First-principles data

When corundum-type Ga$_2$O$_3$(11$\bar{2}$0) (5.0 Å thick) is calculated with HISS, the IP is 8.66 eV. When a nanosheet of ZrNa$_2$Cl$_6$ (No. 148) (2 layers thick) is calculated with HSEsol, the IP is 9.07 eV. We ran WC on the (001) surface of Ge2Si3 (C2/c) (6.2 Å film, hydrogen-capped) and found that its IP is 5.06 eV. When Zn$_2$BeSeTe$_2$(11$\bar{2}$0) (No. 156) (6.1 Å thick) is calculated with HISS, the IP is 6.32 eV. When ordered Sc$_{0.2}$In$_{0.8}$N(100) (No. 87) (7.3 Å thick) is calculated with HSE06 hybrid DFT (remark: doubtful: the cells may differ in a second way, such as a distortion that only some of them made, so their differences needn't come from the stated change), the IP is 4.72 eV. When a thin (110)-oriented layer of ordered InP$_{0.5}$Sb$_{0.5}$ (approx. thickness 9 Å, As instead of the outermost P) is calculated with DFT (PBEsol), the IP is 4.78 eV. When ZnSrO$_2$(100) (No. 62) (8.7 Å thick) is calculated with DFT-LDA, the IP is 4.87 eV. We ran WC on PbMg$_2$S$_3$(11$\bar{2}$0) (No. 164) (7.6 Å thick) and found that its IP is 5.05 eV.